Calculated properties

HSE06 on r²SCAN+rVV10 geometries gives rocksalt-structured GaN with 12.5% of its cation sites taken by Mg and 12.5% by Si (fully relaxed, single Ga₃₆Mg₆Si₆N₄₈ SQS) (remark: this method missed its lab check) a theoretical band gap (counting any defect levels) of 2.47 eV. HSE06 predicts that tetragonal (P42/nmc) ZrO2 with Nb on 3.12% of the cation sites and N on 1.56% of the anion sites (stress-free, one quasi-random Zr31NbO63N cell) (remark: not checked against measurements) has a theoretical band gap (counting any defect levels) of 4.95 eV. r²SCAN+rVV10 predicts that the 180° domain wall on (10-10) in wurtzite GaP (the zigzag inversion boundary IDB*, at +3% biaxial strain across the polar axis) (remark: not checked against measurements; small changes of the gap are unreliable) has a theoretical band gap (of a single domain, on the supercell's k-mesh) of 1.16 eV, a theoretical band gap (with the walls, on the supercell's k-mesh) of 1.11 eV, a valence band edge relative to a single domain's of 0.05 eV and a conduction band edge relative to a single domain's of 0.00 eV. PBEsol gives Al+P co-substituted HfO₂ with the tetragonal P42/nmc structure (cation-site fractions: 6.25% Al, 6.25% P) (fully relaxed, single Hf₂₈Al₂P₂O₆₄ SQS) (remark: not checked against measurements; the tetragonal cell is distorted, and is tetragonal only on average) a theoretical band gap (counting any defect levels) of 4.36 eV. r²SCAN gives Sb-doped polar orthorhombic ZrO₂ (Pca2₁) with Sb on 12.5% of cation sites and charge-compensating vacancies on 3.12% of O sites (fully relaxed, single Zr₂₈Sb₄O₆₂ SQS) (remark: not checked against measurements) a theoretical band gap (counting any defect levels) of 2.72 eV. HSE06 on r²SCAN+rVV10 geometries predicts that a (111) superlattice of perovskite SrTiO3 and CaZrO3 (1 and 1 cation planes in turn, stress-free, space group Pc) (remark: not checked against measurements) has a theoretical band gap of 4.52 eV. HSE06 on r²SCAN+rVV10 geometries gives antipolar orthorhombic Pbca ZrO₂ with a magnesium cation fraction of 3.12% and a compensating oxygen-vacancy concentration of 1.56% of O sites (+1% biaxial strain relative to the polar phase's (001) plane, lowest-energy orientation for this phase, one Zr₃₁MgO₆₃ SQS cell) (remark: not checked against measurements) a theoretical band gap (counting any defect levels) of 5.24 eV. HSE06 on r²SCAN+rVV10 geometries predicts that layered hexagonal (held flat) Al0.67Sc0.33N with Mg on 8.33% of the cation sites and Hf on 8.33% of the cation sites (stress-free, one quasi-random Al24Sc16Hf4Mg4N48 cell) (remark: this method missed its lab check) has a theoretical band gap (counting any defect levels) of 2.24 eV. optB86b-vdW predicts that a 5-layer stack of WSe2 in AbA CaC AcA CaC AcA stacking (stacking listed bottom to top, anions in uppercase) (remark: not checked against measurements) has a theoretical band gap of 1.06 eV. HSE06 on r²SCAN+rVV10 geometries predicts that a 5-layer stack of BN in Ab Bc Cb Ba Ab stacking (stacking listed bottom to top, anions in uppercase) (remark: not checked against measurements) has a theoretical band gap of 5.40 eV. HSE06 gives w-Al₀.₆₇Sc₀.₃₃N:In with In at 2.08% of cation sites (fully relaxed, single Al₃₁Sc₁₆InN₄₈ SQS) (remark: this method missed its lab check) a theoretical band gap (counting any defect levels) of 4.68 eV. PBEsol predicts that rock salt GaN (stress-free) (remark: the same calculation in HSE06 missed its lab check) has a theoretical band gap of 0.67 eV. HSE06 on r²SCAN+rVV10 geometries predicts that layered hexagonal (held flat) Al0.75Sc0.25N with compensating vacancies on 4.17% of the cation sites and compensating vacancies on 4.17% of the N sites (stress-free, one quasi-random Al34Sc12N46 cell) (remark: this method missed its lab check) has a theoretical band gap (counting any defect levels) of 2.20 eV. PBEsol predicts that wurtzite Al0.67Sc0.33N with B on 16.7% of the cation sites ((0001) film at -3% biaxial strain, one quasi-random Al24Sc16B8N48 cell) (remark: the same calculation in HSE06 missed its lab check) has a theoretical band gap (counting any defect levels) of 2.26 eV. HSE06 on r²SCAN+rVV10 geometries gives Ti:ZrO₂ in the antipolar Pbca phase, 12.5 cation% Ti (fully relaxed, single Zr₂₈Ti₄O₆₄ SQS) (remark: not checked against measurements) a theoretical band gap (counting any defect levels) of 4.58 eV. PBEsol predicts that Al₀.₆₇Sc₀.₃₃N with 16.7% cation-site Ga doping in the layered-hexagonal (h-BN-type) phase, layers held planar (Al₂₄Sc₁₆Ga₈N₄₈ SQS supercell, one configuration, coherent with wurtzite (0001) at +3% biaxial strain) (remark: the same calculation in HSE06 missed its lab check) has a theoretical band gap (counting any defect levels) of 1.54 eV. HSE06 gives monoclinic (P21/c) HfO₂ with Zr on 75% of the cation sites, the dopants successively filling adjacent cation planes perpendicular to the polar phase's b axis (Zr₂₄Hf₈O₆₄ cell at its equilibrium lattice parameters) a theoretical band gap (counting any defect levels) of 5.37 eV. HSE06 on r²SCAN+rVV10 geometries gives monoclinic Hf₀.₅Zr₀.₅O₂, space group P21/c, doped with aluminum (6.25% of cation sites) and containing 1.56% compensating oxygen vacancies (-3% biaxial strain relative to the polar phase's (001) plane, lowest-energy orientation for this phase, one Hf₁₅Zr₁₅Al₂O₆₃ SQS cell) (remark: not checked against measurements) a theoretical band gap (counting any defect levels) of 5.30 eV. HSE06 on r²SCAN+rVV10 geometries gives wurtzite AlN with Er on 25% of the cation sites (stress-free, one quasi-random Al36Er12N48 cell, uniform polarization reversal through the layered hexagonal structure) (remark: 4f levels left out) a theoretical band gap (at the transition state) of 2.79 eV. HSE06 gives Y-substituted wurtzite AlN (8.33% of all cation sites) with neighboring c-plane cation layers filled one by one (Al₄₄Y₄N₄₈ cell at its equilibrium lattice parameters) (remark: this method missed its lab check) a theoretical band gap (counting any defect levels) of 4.61 eV. HSE06 on r²SCAN+rVV10 geometries predicts that AlN with 8.33% cation-site La doping in the layered-hexagonal (h-BN-type) phase, layers held planar (Al₄₄La₄N₄₈ SQS supercell, one configuration, coherent with wurtzite (0001) at +1% biaxial strain) (remark: this method missed its lab check) has a theoretical band gap (counting any defect levels) of 3.59 eV. HSE06 on r²SCAN+rVV10 geometries predicts that monoclinic HfO₂, space group P21/c, doped with calcium (6.25% of cation sites) and containing 3.12% compensating oxygen vacancies (-2% biaxial strain relative to the polar phase's (001) plane, lowest-energy orientation for this phase, one Hf₃₀Ca₂O₆₂ SQS cell) (remark: not checked against measurements) has a theoretical band gap (counting any defect levels) of 5.13 eV. PBEsol gives the perovskite modification of BaTiO₃ (film orientation: (111), biaxial strain: 0%, space group: Cm, No. 8) (remark: not checked against measurements; functionals give different space groups) a theoretical band gap of 2.29 eV. HSE06 on r²SCAN+rVV10 geometries predicts that wz-AlN:Zn,Si with 8.33% Zn and 8.33% Si as percentages of all cation sites ((0001) film, -3% biaxial strain, one Al₄₀Zn₄Si₄N₄₈ SQS) (remark: this method missed its lab check) has a theoretical band gap (counting any defect levels) of 4.87 eV. r²SCAN predicts that non-polar orthorhombic (Pbcn) Hf₀.₅Zr₀.₅O₂ with Sn on 6.25% of the cation sites and uncompensated vacancies on 1.56% of the O sites (fully relaxed, single Hf₁₅Zr₁₅Sn₂O₆₃ SQS) (remark: not checked against measurements) has a theoretical band gap (counting any defect levels) of 3.31 eV. HSE06 on r²SCAN+rVV10 geometries gives cerium-doped Hf₀.₅Zr₀.₅O₂, monoclinic P21/c polymorph, 6.25% cation-site doping (+2% biaxial strain relative to the polar phase's (001) plane, lowest-energy orientation for this phase, one Hf₁₅Zr₁₅Ce₂O₆₄ SQS cell) (remark: not checked against measurements) a theoretical band gap (counting any defect levels) of 4.07 eV. HSE06 on r²SCAN+rVV10 geometries predicts that tetragonal (P42/nmc) HfO2 with Mo on 12.5% of the cation sites and compensating vacancies on 6.25% of the cation sites (stress-free, one quasi-random Hf26Mo4O64 cell) (remark: not checked against measurements; the tetragonal cell is distorted, and is tetragonal only on average) has a theoretical band gap (counting any defect levels) of 3.43 eV. HSE06 on r²SCAN+rVV10 geometries predicts that anatase-type TiO₂ with Ti-site co-doping by 2 Al and 2 Sb per 8 formula units (lowest-energy config. found, stress = 0, SG C2/m) (remark: not checked against measurements) has a theoretical band gap of 3.81 eV. r²SCAN+rVV10 predicts that the 180° (010) wall between ferroelectric domains of Pca21 orthorhombic HfO₂ (with the tetragonal pattern kept and the polar layers shifted by half a cell) (remark: not checked against measurements) has a theoretical band gap (of a single domain, on the supercell's k-mesh) of 4.98 eV, a theoretical band gap (with the walls, on the supercell's k-mesh) of 4.93 eV, a valence band edge relative to a single domain's of 0.06 eV and a conduction band edge relative to a single domain's of 0.01 eV. HSE06 on r²SCAN+rVV10 geometries gives a parallel vdW bilayer with the lower WSe₂ layer on AbA sites and the upper MoSe₂ layer on CaC sites (stacking listed bottom to top, anions in uppercase, layers strained to a common in-plane lattice constant) (remark: not checked against measurements) a theoretical band gap of 1.66 eV. LDA predicts that anatase-type TiO₂ with Ti-site co-doping by 1 Mg and 1 W per 8 formula units (lowest-energy config. found, stress = 0, SG P4̄2m) (remark: not checked against measurements) has a theoretical band gap of 2.15 eV. DD-PBE0 on r²SCAN+rVV10 geometries predicts that TiO₂:Y (rutile, 2 Y_Ti + 1 V_O in 8 f.u.) (lowest-energy configuration found, (110) film coherently strained to MoO₂, space group P1) (remark: not checked against measurements; the rutile cell is partly reconstructed; functionals give different space groups; for one orientation of the dopants) has a theoretical band gap of 4.43 eV.